(0001) surface of β-Si3N4 covered with NH2 (6.0 nm⁻²) and NH (6.0 nm⁻²), reaction N-H* + TiCp(NMe2)3 → N-Ti(C5H5)(NMe2)2* + HNMe2 (first ligand exchange), cell area 1.50 nm²
functional: rev-vdW-DF2//r2SCAN+rVV10
remark: r2SCAN+rVV10 missed its lab check on barriers; includes a rearrangement after desorption
overall energy barrier including desorption (largest rise from any state to a subsequent one): 1.51 eV

InAl3As4 (space group P-43m), Nb substituting for In, ordered alloy
functional: DD-RSH-CAM
FWHM at room temperature of the luminescence from electron capture by a centre of charge +1: 0.23 eV

splitting of surface-bound SiH3N(CH3)2 into surface-bound SiH2N(CH3)2 and H on the Co/Si-terminated (100) face of CoSi already carrying 8.5 adsorbed chlorine atoms per square nanometer, supercell area of 1.17 nm²
functional: harmonic transition-state theory on r2SCAN+rVV10//rev-vdW-DF2
remark: the same calculation in rev-vdW-DF2 missed its lab check on clean surfaces' barriers; the surface itself rearranges; the energy of spin polarization is rev-vdW-DF2's; the layer rearranges into a higher form than its reference, and a lower one may exist; the slab's lower magnetic state isn't used; may be too fast, as any rise to the separated fragments isn't counted
200 °C forward rate constant, log10(k/s⁻¹): 4.9
300 °C forward rate constant, log10(k/s⁻¹): 6.0
400 °C forward rate constant, log10(k/s⁻¹): 6.8

N_O defect near the interface of SiO2 with the polar faces of GaN, 2.6 Å inside the a-SiO2 layer, measured from interface 2 with the N-face (000-1) of GaN, site bonded to 2 Si atoms
functional: DFT-HSE06
remark: one site in one model; shallow levels aren't counted; includes a wider rearrangement of the stack; a more oxidized form may be more stable
q(EF = E_VBM), GaN: 3 e
most stable defect charge when the Fermi energy is at the bottom of the GaN conduction band: -1 e

bare TiN(100), N atom (in C4H12HfN2; bonded to 2 C and Hf) of the adsorbed product of the step Hf(NMe2)3* → Hf(NMe2)2* + NMe2* (earlier: Hf(NMe2)4 dissociates at its bond to NMe2), coverage 0.86 per nm²
functional: RPBE ΔSCF on r2SCAN+rVV10 geometries
remark: its lab check passed, but had no case like this; the program warned about the relaxation's electronic state; the product may have lower forms; the hole is probably overscreened in this small cell
EB(N 1s) (EF = 0, calibrated to one experimental line): 398.47 eV
N 1s CLS relative to the substrate component: 1.25 eV

a-Ga-Zn-O (cation ratio Ga:Zn = 2:1), O atom (bonded to 1 Ga and 2 Zn; 3.53 Å from the defect) at an O vacancy holding two H (charge +2; as one H on metal and a hydroxyl; the missing O was bonded to 2 Ga and 2 Zn; nearest metals Ga at 1.7 Å, Ga at 2.3 Å, Zn at 2.4 Å, Zn at 2.5 Å and Ga at 3.5 Å)
functional: HSE06 on r2SCAN geometries
remark: such values missed their lab check; a learned potential made the glass
¹⁷O quadrupole coupling constant (C_Q): 4.51 MHz

4H-carborundum, complex formed by Cl substituting for C and Be substituting for Si, 4H polytype, charge 0, spin 1/2, on the hexagonal site of C and the quasi-cubic site of Si, about C1 symmetry, nucleus: Si with 4 C at 1.88 to 1.89 Å and 1 Si at 2.63 Å, 2.63 Å from the atom with the most spin
functional: DD-PBE0 on HSE06 geometries
integrated spin magnetization in the atom's Voronoi volume: 0.057 electrons

elementary step NH2* + * → NH* + H* on NiAl(100) with Al termination
functional: r2SCAN+rVV10//rev-vdW-DF2
remark: not checked against measurements
reaction energy with each species adsorbed separately: 0.45 eV

zinc-blende ZnS (space group F-43m), Ag on Zn's site next to a vacancy of S, in its lowest form at each charge
functional: DFT-HSE06
remark: not checked against measurements
(1-/1+) transition level above the valence band: 1.77 eV
pressure coefficient of ε(+1/-1) − EV: -141 meV/GPa
pressure coefficient of the (+1/-1) transition level relative to the conduction band, as depth below the CBM: 204 meV/GPa

the aqueous conversion of [Co(C2H2N3)(C2H3N3)(H2O)4]⁺ (octahedral, quartet, ligand bound by 2 ring N, protonated at ring N) to [Co(C2H2N3)(C2H3N3)(H2O)3]⁺ (trigonal bipyramidal, quartet, ligand bound by 2 ring N, protonated at ring N), balanced by liquid water; ligand, in any protonation state: 1,2,4-triazole
functional: ωB97M-V/SMD//B3LYP-D4 with no outer waters
remark: not checked against measurements
ΔG⦵ at 25 °C: 12.9 kJ mol⁻¹

pristine GaN(10-10), Cl atom (in Cl2HSi; bonded to Si, and to Ga of the surface) of reacted SiHCl3 (split into Cl2HSi (on Ga and N) and Cl (on Ga)), adsorbed at a surface density of 1.01 × 10¹⁴ per cm²
functional: HSE06 ΔSCF on r2SCAN+rVV10 geometries
remark: not checked against measurements; other products may be lower
Cl 2p3/2 core-electron binding energy shift (ΔCEBE) relative to Cl bound to Si in an isolated SiHCl3 molecule: -1.33 eV

zincblende gallium(III) arsenide (space group F-43m), W substituting for Ga, μ_tot(q = +1) = 2 μB, μ_tot(q = 0) = 1 μB
functional: HISS
remark: the spin is unsure
mass-weighted displacement ΔQ between charge states +1 and 0: 1.08 amu^½ Å
maximum atomic displacement between charge states +1 and 0: 0.04 Å